| compound | space group | case | functional | theoretical minimum direct band gap [eV] |
|---|---|---|---|---|
| AsLi3O4 | Pnma | lattice parameters set to Li3PO4 values | HSE06@PBE | 6.398 |
| C2GeMgN4 | C2/m | lattice parameters set to MgSnC2N4 values | HSE06@PBE | 2.407 |
| WS2 | - | sheet | HSE06 | 2.297 |
| Bi2OSr4 | I4/mmm | - | HSE06@PBE | 1.612 |